Simulation summary

Q: What does LAK on r²SCAN geometries give for InGaZnO₄ (space group R3m) with 4% Hf substitution on the Zn sublattice (4.9×10²⁰ cm⁻³) (crystal with separate Ga and Zn layers, neutral dopants in a periodic supercell, undoped r2SCAN lattice parameters, without SOC) (remark: the same calculation in HSE06 missed its lab check)?
A: The ΔEBM (pristine host, rigid-band model, equal electron density) is 1.119 eV, the Drude effective mass of the dopant-free host with as many conduction electrons, modelled with rigid bands is 0.417 mₑ and the unscreened plasmon energy of the undoped host at matched electron density in the rigid-band approximation (RBA) is 1.80 eV.

Task: estimate the TASK on r²SCAN geometries result for InGaZnO₄:Sc (R3m, 11.1% substitution on the Zn site, [Sc] = 1.4×10²¹ cm⁻³) (crystal with separate Ga and Zn layers, neutral dopants in a periodic supercell, undoped r2SCAN lattice parameters, without SOC) (remark: the same calculation in HSE06 missed its lab check).
Answer: ΔEBM (pristine host, rigid-band model, equal electron density) 1.265 eV, Drude effective mass of the dopant-free host with as many conduction electrons, modelled with rigid bands 0.476 mₑ and unscreened plasmon energy of the undoped host at matched electron density in the rigid-band approximation (RBA) 1.99 eV

Task: estimate the TASK on r²SCAN geometries result for hexagonal GaN (P63mc) with Ti substituting for 6.25% of the Ga atoms (2.7×10²¹ cm⁻³) (periodic neutral dopants, r2SCAN lattice of the undoped material, dopant site symmetry m, SOC not included) (remark: the same calculation in HSE06 missed its lab check; another form is close in energy, and other methods may prefer it; dopant states pin the Fermi level, so the carrier count is an estimate).
Answer: ΔEBM (pristine host, rigid-band model, equal electron density) 0.514 eV, Drude effective mass of the dopant-free host with as many conduction electrons, modelled with rigid bands 0.275 mₑ and unscreened plasmon energy of the undoped host at matched electron density in the rigid-band approximation (RBA) 0.908 eV

Q: What does LAK on r²SCAN geometries give for heavily doped InSb (F-43m) with 1.56% substitution of In by Zn ([Zn] = 2.3×10²⁰ cm⁻³) (without spin-orbit coupling, r2SCAN+rVV10 cell size and shape kept as before doping, periodically spaced neutral dopants) (remark: the same calculation in HSE06 missed its lab check)?
A: The energy upshift ΔE of the fundamental absorption edge is 0.261 eV, the m*_opt (holes) is 0.374 mₑ and the unscreened plasma frequency is 0.911 eV.

Q: What does DFT-r2SCAN give for heavily doped CdTe (F-43m) with 6.25% substitution of Te by Cl ([Cl] = 9.0×10²⁰ cm⁻³) (without spin-orbit coupling, r2SCAN+rVV10 cell size and shape kept as before doping, periodically spaced neutral dopants) (remark: the same calculation in HSE06 missed its lab check)?
A: The ΔEBM (pristine host, rigid-band model, equal electron density) is 1.275 eV, the Drude effective mass of the dopant-free host with as many conduction electrons, modelled with rigid bands is 0.368 mₑ and the unscreened plasmon energy of the undoped host at matched electron density in the rigid-band approximation (RBA) is 1.84 eV.

Q: What does TASK on r²SCAN geometries give for Zn₂SnO₄ (P₄₁₂₂) with W/(W+Sn) = 6.25% (7.7×10²⁰ cm⁻³) (periodic charge-neutral doping, pristine r2SCAN lattice constants, SOC not included) (remark: the same calculation in HSE06 missed its lab check; dopant states pin the Fermi level, so the carrier count is an estimate)?
A: The ΔEBM (pristine host, rigid-band model, equal electron density) is 0.528 eV, the Drude effective mass of the dopant-free host with as many conduction electrons, modelled with rigid bands is 0.358 mₑ and the unscreened plasmon energy of the undoped host at matched electron density in the rigid-band approximation (RBA) is 1.10 eV.

Q: What does TASK on r²SCAN geometries give for F-43m GaSb with [Sn_Ga] = 1.1×10²¹ cm⁻³ (6.25% of Ga sites) (without spin-orbit coupling, r2SCAN+rVV10 cell size and shape kept as before doping, periodically spaced neutral dopants) (remark: the same calculation in HSE06 missed its lab check; the sampled k-points may miss some valleys)?
A: The absorption-edge blueshift for the pristine host with as many added electrons and a uniform compensating background is 0.744 eV, the electron effective mass from the plasma frequency (undoped host in jellium, same n) is 0.202 mₑ and the Drude plasma frequency of the pristine host with the same electron concentration and a uniform compensating background is 2.74 eV.

Task: estimate the DFT-r2SCAN result for MgZnO₂ (Pmc2₁) with 6.25% Sb substitution for Mg (1.3×10²¹ cm⁻³) (ordered alloy, periodic neutral dopants, undoped r2SCAN lattice, site symmetry m, no SOC) (remark: the same calculation in HSE06 missed its lab check; another form is close in energy, and other methods may prefer it).
Answer: ΔEBM (pristine host, rigid-band model, equal electron density) 1.109 eV, Drude effective mass of the dopant-free host with as many conduction electrons, modelled with rigid bands 0.506 mₑ and unscreened plasmon energy of the undoped host at matched electron density in the rigid-band approximation (RBA) 1.90 eV

Q: What does TASK on r²SCAN geometries give for F-43m ZnSe with [I_Se] = 1.4×10²¹ cm⁻³ (6.25% of Se sites) (periodic charge-neutral doping, pristine r2SCAN lattice constants, SOC not included) (remark: the same calculation in HSE06 missed its lab check; the sampled k-points may miss some valleys)?
A: The absorption-edge blueshift for the pristine host with as many added electrons and a uniform compensating background is 1.284 eV, the electron effective mass from the plasma frequency (undoped host in jellium, same n) is 0.426 mₑ and the Drude plasma frequency of the pristine host with the same electron concentration and a uniform compensating background is 2.11 eV.

Task: estimate the LAK on r²SCAN geometries result for InGaZnO₄ (space group R3m) with 4% Zr substitution on the In sublattice (4.9×10²⁰ cm⁻³) (crystal with separate Ga and Zn layers, neutral dopants in a periodic supercell, undoped r2SCAN lattice parameters, without SOC) (remark: the same calculation in HSE06 missed its lab check).
Answer: ΔEBM (pristine host, rigid-band model, equal electron density) 0.766 eV, Drude effective mass of the dopant-free host with as many conduction electrons, modelled with rigid bands 0.359 mₑ and unscreened plasmon energy of the undoped host at matched electron density in the rigid-band approximation (RBA) 1.37 eV

Q: What does HSE06 on r²SCAN geometries give for InSb (F-43m) with Mg on 3.12% of the In sites (4.5×10²⁰ cm⁻³) (periodic array of neutral dopants, at the undoped r2SCAN+rVV10 lattice, no spin-orbit coupling) (remark: this method missed its lab check)?
A: The ΔEBM (pristine host, rigid-band model, equal hole density) is 0.402 eV, the optical mass m_opt of the pristine host in the rigid-band approximation (RBA) at equivalent hole doping is 0.370 mₑ and the unscreened plasma energy of the undoped host in the rigid-band approximation at the same hole concentration is 1.30 eV.

Q: What does LAK on r²SCAN geometries give for heavily doped CdTe (F-43m) with 3.12% substitution of Te by Sb ([Sb] = 4.5×10²⁰ cm⁻³) (without spin-orbit coupling, r2SCAN+rVV10 cell size and shape kept as before doping, periodically spaced neutral dopants) (remark: the same calculation in HSE06 missed its lab check)?
A: The ΔEBM (pristine host, rigid-band model, equal hole density) is 0.250 eV, the optical mass m_opt of the pristine host in the rigid-band approximation (RBA) at equivalent hole doping is 0.619 mₑ and the unscreened plasma energy of the undoped host in the rigid-band approximation at the same hole concentration is 1.00 eV.

Q: What does DFT-r2SCAN give for ZnO (space group P6_3mc) doped with 5.9×10²⁰ cm⁻³ of Sc replacing 1.39% of the Zn atoms (periodic charge-neutral doping, pristine r2SCAN lattice constants, SOC not included) (remark: the same calculation in HSE06 missed its lab check)?
A: The ΔEBM (pristine host, rigid-band model, equal electron density) is 0.956 eV, the Drude effective mass of the dopant-free host with as many conduction electrons, modelled with rigid bands is 0.395 mₑ and the unscreened plasmon energy of the undoped host at matched electron density in the rigid-band approximation (RBA) is 1.43 eV.

Q: What does LAK on r²SCAN geometries give for heavily doped CdTe (F-43m) with 1.56% substitution of Cd by Li ([Li] = 2.3×10²⁰ cm⁻³) (without spin-orbit coupling, r2SCAN+rVV10 cell size and shape kept as before doping, periodically spaced neutral dopants) (remark: the same calculation in HSE06 missed its lab check)?
A: The ΔEBM (pristine host, rigid-band model, equal hole density) is 0.164 eV, the optical mass m_opt of the pristine host in the rigid-band approximation (RBA) at equivalent hole doping is 0.604 mₑ and the unscreened plasma energy of the undoped host in the rigid-band approximation at the same hole concentration is 0.718 eV.

Task: estimate the DFT-r2SCAN result for In2O3 (Ia-3) with Te on 3.12% of the In sites (9.5×10²⁰ cm⁻³) (periodic array of neutral dopants, site beside 6 O, at the undoped r2SCAN lattice, site symmetry 3, no spin-orbit coupling) (remark: the same calculation in HSE06 missed its lab check; another form is close in energy, and other methods may prefer it).
Answer: ΔEBM (pristine host, rigid-band model, equal electron density) 1.221 eV, Drude effective mass of the dopant-free host with as many conduction electrons, modelled with rigid bands 0.389 mₑ and unscreened plasmon energy of the undoped host at matched electron density in the rigid-band approximation (RBA) 1.84 eV

Q: What does LAK on r²SCAN geometries give for C-doped GaAlAs₂ (P-4m2, 1.56% of As sites substituted, 3.4×10²⁰ cm⁻³) (long-range-ordered alloy, regularly spaced neutral dopants, constrained to the pristine r2SCAN cell, no SO coupling) (remark: the same calculation in HSE06 missed its lab check)?
A: The energy upshift ΔE of the fundamental absorption edge is 0.081 eV, the m*_opt (holes) is 0.492 mₑ and the unscreened plasma frequency is 0.979 eV.

Q: What does HSE06 on r²SCAN geometries give for InGaZnO₄:La (R3m, 11.1% substitution on the Zn site, [La] = 1.4×10²¹ cm⁻³) (crystal with separate Ga and Zn layers, neutral dopants in a periodic supercell, undoped r2SCAN lattice parameters, without SOC) (remark: this method missed its lab check)?
A: The ΔEBM (pristine host, rigid-band model, equal electron density) is 1.341 eV, the Drude effective mass of the dopant-free host with as many conduction electrons, modelled with rigid bands is 0.455 mₑ and the unscreened plasmon energy of the undoped host at matched electron density in the rigid-band approximation (RBA) is 2.03 eV.

Task: estimate the TASK on r²SCAN geometries result for germanium (space group Fd-3m) substitutionally doped with vanadium to 3.4×10²⁰ atoms/cm³ (0.781 atomic percent) (periodic dopants in the neutral charge state, undoped r2SCAN lattice vectors, spin-orbit effects omitted, bottom of the conduction band taken at L) (remark: the same calculation in HSE06 missed its lab check).
Answer: energy upshift ΔE of the fundamental absorption edge 0.441 eV, m*_opt (holes) 0.291 mₑ and unscreened plasma frequency 1.27 eV

Q: What does TASK on r²SCAN geometries give for MgZnO2 (Pmc21) with Sb on 6.25% of the Zn sites (1.3×10²¹ cm⁻³) (ordered alloy, periodic array of neutral dopants, at the undoped r2SCAN lattice, site symmetry m, no spin-orbit coupling) (remark: the same calculation in HSE06 missed its lab check; another form is close in energy, and other methods may prefer it; dopant states pin the Fermi level, so the carrier count is an estimate)?
A: The ΔEBM (pristine host, rigid-band model, equal electron density) is 0.703 eV, the Drude effective mass of the dopant-free host with as many conduction electrons, modelled with rigid bands is 0.460 mₑ and the unscreened plasmon energy of the undoped host at matched electron density in the rigid-band approximation (RBA) is 1.42 eV.

Task: estimate the r²SCAN on r²SCAN+rVV10 geometries result for γ-InSe (R3m) with 3.12 % of the Se atoms substituted by As, i.e. 5.3×10²⁰ As per cm³ (bulk layered host, neutral dopants in periodic supercell geometry at the site neighboring 3 In (bottom half of the layer in z), lattice held at undoped r2SCAN+rVV10 values, site sym. 3m, w/o SOC) (remark: the same calculation in HSE06 missed its lab check; another form is close in energy, and other methods may prefer it).
Answer: ΔEBM (pristine host, rigid-band model, equal hole density) 0.611 eV, optical mass m_opt of the pristine host in the rigid-band approximation (RBA) at equivalent hole doping 0.548 mₑ and unscreened plasma energy of the undoped host in the rigid-band approximation at the same hole concentration 1.16 eV

Task: estimate the LAK on r²SCAN geometries result for GaAlAs2 (P-4m2) with Mg on 6.25% of the Ga sites (6.8×10²⁰ cm⁻³) (ordered alloy, periodic array of neutral dopants, at the undoped r2SCAN lattice, no spin-orbit coupling) (remark: the same calculation in HSE06 missed its lab check).
Answer: ΔEBM (pristine host, rigid-band model, equal hole density) 0.220 eV, optical mass m_opt of the pristine host in the rigid-band approximation (RBA) at equivalent hole doping 0.498 mₑ and unscreened plasma energy of the undoped host in the rigid-band approximation at the same hole concentration 1.38 eV

Q: What does DFT-r2SCAN give for ZnSe (F-43m) with Cl on 3.12% of the Se sites (6.9×10²⁰ cm⁻³) (periodic array of neutral dopants, at the undoped r2SCAN lattice, no spin-orbit coupling) (remark: the same calculation in HSE06 missed its lab check; the sampled k-points may miss some valleys)?
A: The absorption-edge blueshift for the pristine host with as many added electrons and a uniform compensating background is 1.274 eV, the electron effective mass from the plasma frequency (undoped host in jellium, same n) is 0.390 mₑ and the Drude plasma frequency of the pristine host with the same electron concentration and a uniform compensating background is 1.56 eV.

Task: estimate the LAK on r²SCAN geometries result for InGaZnO4 (R3m) with As on 11.1% of the Zn sites (1.4×10²¹ cm⁻³) (crystal with Ga and Zn in separate layers, periodic array of neutral dopants, at the undoped r2SCAN lattice, site symmetry 1, no spin-orbit coupling) (remark: the same calculation in HSE06 missed its lab check; another form is close in energy, and other methods may prefer it).
Answer: ΔEBM (pristine host, rigid-band model, equal electron density) 1.323 eV, Drude effective mass of the dopant-free host with as many conduction electrons, modelled with rigid bands 0.466 mₑ and unscreened plasmon energy of the undoped host at matched electron density in the rigid-band approximation (RBA) 2.01 eV